Computed values

[DFT-r2SCAN] LaSi/ZnS(110) metal-semiconductor junction: specific interfacial energy = -0.89 J m-2
[DFT-r2SCAN] NiGe/InGaAs2(110) metal-semiconductor junction: specific interfacial energy = 0.99 J m-2
[DFT-r2SCAN] Sc3CoC4/β-Ga2O3(100) metal-semiconductor junction: specific interfacial energy = -4.18 J m-2
[DFT-r2SCAN] IrSn/4H-SiC(0001) metal-semiconductor junction: specific interfacial energy = 1.29 J m-2
[DFT-r2SCAN] Ru2P/Ge(110) metal-semiconductor junction: specific interfacial energy = 0.57 J m-2
[DFT-r2SCAN] Sc/BeTe(110) metal-semiconductor junction: specific interfacial energy = -1.15 J m-2
[DFT-r2SCAN] ScB2/ZnS(110) metal-semiconductor junction: specific interfacial energy = 0.55 J m-2
[DFT-r2SCAN] V4As3/InGaP2(110) metal-semiconductor junction: specific interfacial energy = 1.00 J m-2